- amorphous InGaZnO4 (a-InGaZnO4), O atom (bonded to 3 In and 1 Ga at 1.96 to 2.28 Å), quenched sample no. 4, free of defects: LAK on r²SCAN geometries (remark: such values missed their lab check; a learned potential made the glass; the sign means little, as η is near 1) ¹⁷O C_Q -1.60 MHz